1. MoFeCuIn (P4mm, no. 99): GGA-PBE net moment 0.53 μB per atom